DFT results

| compound | space group | functional | E_mix (ref. InN and GaN, both F4̄3m) [meV atom⁻¹] |
|---|---|---|---|
| ordered In₀.₅Ga₀.₅N | P4̄m2 | PBE+D3 | 51.10 |